a-In-Zn-O (cation ratio In:Zn = 5:1), In atom (bonded to 6 O; 3.84 Å from the defect) at interstitial H (charge -1; as H on metal; nearest metals Zn at 1.7 Å, In at 2.2 Å, In at 2.4 Å, Zn at 3.1 Å and In at 3.1 Å) by LAK on r2SCAN geometries (remark: such values missed their lab check, which had only other elements; a learned potential made the glass; usually not the lowest form at this charge; includes a lasting rearrangement of the glass) -> quadrupole coupling C_Q of ¹¹⁵In -274 MHz
a-In-Ga-O (cation ratio In:Ga = 2:1), In atom (with a share of the trapped electrons; neighbours O at 2.16, 2.17, 2.20 and 2.64 Å; nearest metal In at 2.83 Å; 4.54 Å from the defect) at interstitial H (charge -1; as a hydroxyl; nearest metals Ga at 2.5 Å, In at 2.6 Å, In at 2.7 Å, Ga at 2.8 Å and In at 3.5 Å) by LAK on r2SCAN geometries (remark: such values missed their lab check, which had only other elements; a learned potential made the glass; it may ionize in a larger cell; metals trap two of the electrons, and in HSE06 such forms are almost never as stable as charge +1) -> quadrupole coupling C_Q of ¹¹⁵In -389 MHz, field-gradient asymmetry η 0.17
amorphous phase of In-Ga-Zn-O with 4:1:1 cation stoichiometry, In atom (bonded to 6 O at 2.08 to 2.27 Å), quenched structure 6, no defects by LAK on r2SCAN geometries (remark: such values missed their lab check, which had only other elements; a learned potential made the glass) -> quadrupole coupling C_Q of ¹¹⁵In -123 MHz
a-In-Zn-O (cation ratio In:Zn = 2:1), In atom (bonded to 6 O; 3.04 Å from the defect) at interstitial H (charge -1; as a hydroxyl; nearest metals Zn at 2.4 Å, In at 2.5 Å, Zn at 2.8 Å, Zn at 2.8 Å and Zn at 2.9 Å) by r²SCAN (remark: such values missed their lab check, which had only other elements; a learned potential made the glass; it may ionize in a larger cell; metals trap two of the electrons, and in HSE06 such forms are almost never as stable as charge +1; includes a lasting rearrangement of the glass) -> quadrupole coupling C_Q of ¹¹⁵In -219 MHz, field-gradient asymmetry η 0.70